compound; space group; system; method; result
LiAuI4; P2_1/c; -; PBE+D3(BJ); directionally averaged hole effective mass (harmonic mean) 0.992 m0
Co3O4 (cobalt(II,III) oxide); Fd-3m; Al atom occupying a Co lattice site (4-fold site), 1/12 substitution; GGA-PBE; "lattice parameter along the a axis 8.101 Å; average nearest-neighbor distance at the 4-coordinate dopant site 1.826 Å; per-atom volume change ΔV/V_0 -0.495 %"